We ran Boltzmann equation in PET-MAD, on a structure that the potential relaxed and DFT didn't on HgCsSbTe₃ (Cc, no. 9) (temperature: 300) and found that its share of the lattice thermal conductivity that is tunnelling between modes at 300 K by the Boltzmann equation in a learned potential is 26.00 %, its share of the heat-carrying phonons' scattering that is by four-phonon collisions at 300 K by the Boltzmann equation in a learned potential is 12.0 %, its free path beyond which half of the heat is carried at 300 K by the Boltzmann equation in a learned potential is 10.1 nm, its lattice thermal conductivity along a at 300 K by the Boltzmann equation in a learned potential is 0.41 W/(m K), its lattice thermal conductivity along b at 300 K by the Boltzmann equation in a learned potential is 0.23 W/(m K) and its lattice thermal conductivity along c at 300 K by the Boltzmann equation in a learned potential is 0.41 W/(m K).
When AlMgAsSe (Pmm2, no. 25) (temperature: 300) is calculated with Boltzmann equation in PET-MAD, on a structure that the potential relaxed and DFT didn't, the share of the lattice thermal conductivity that is tunnelling between modes at 300 K by the Boltzmann equation in a learned potential is 1.47 %, the share of the heat-carrying phonons' scattering that is by four-phonon collisions at 300 K by the Boltzmann equation in a learned potential is 12.7 %, the free path beyond which half of the heat is carried at 300 K by the Boltzmann equation in a learned potential is 103.8 nm, the lattice thermal conductivity along a at 300 K by the Boltzmann equation in a learned potential is 23.20 W/(m K), the lattice thermal conductivity along b at 300 K by the Boltzmann equation in a learned potential is 12.11 W/(m K) and the lattice thermal conductivity along c at 300 K by the Boltzmann equation in a learned potential is 14.26 W/(m K).
When ordered Hg₀.₅Zn₀.₅Te (I4̄2d, no. 122) (temperature: 300) is calculated with Boltzmann equation in PET-MAD, on a structure that the potential relaxed and DFT didn't, the share of the lattice thermal conductivity that is tunnelling between modes at 300 K by the Boltzmann equation in a learned potential is 5.00 %, the share of the heat-carrying phonons' scattering that is by four-phonon collisions at 300 K by the Boltzmann equation in a learned potential is 26.0 %, the free path beyond which half of the heat is carried at 300 K by the Boltzmann equation in a learned potential is 102.3 nm, the lattice thermal conductivity along a at 300 K by the Boltzmann equation in a learned potential is 1.71 W/(m K), the lattice thermal conductivity along b at 300 K by the Boltzmann equation in a learned potential is 1.71 W/(m K) and the lattice thermal conductivity along c at 300 K by the Boltzmann equation in a learned potential is 1.64 W/(m K).
We ran Boltzmann equation in PET-MAD, on a structure that the potential relaxed and DFT didn't on Ge2Te3 (R-3) (temperature: 300) and found that its share of the lattice thermal conductivity that is tunnelling between modes at 300 K by the Boltzmann equation in a learned potential is 6.22 %, its share of the heat-carrying phonons' scattering that is by four-phonon collisions at 300 K by the Boltzmann equation in a learned potential is 14.8 %, its free path beyond which half of the heat is carried at 300 K by the Boltzmann equation in a learned potential is 17.4 nm, its lattice thermal conductivity along a at 300 K by the Boltzmann equation in a learned potential is 1.29 W/(m K), its lattice thermal conductivity along b at 300 K by the Boltzmann equation in a learned potential is 1.29 W/(m K) and its lattice thermal conductivity along c at 300 K by the Boltzmann equation in a learned potential is 0.30 W/(m K).